DFT results

Q: What does optB88-vdW give for C15 ZrV2 (Fd-3m, cubic)?
A: The density of states at the Fermi level is 1.954 states/eV per atom.

Q: What does DFT-PBEsol give for Ge2SiC (Pmm2, orthorhombic) (6 GPa)?
A: The lattice constant a is 3.277 Å, the lattice constant b is 3.734 Å, the lattice constant c is 10.34 Å, the density is 4.864 g/cm³, the mean distance to the nearest neighbour is 2.127 Å and the shortest distance from C to its first shell of neighbours is 1.890 Å.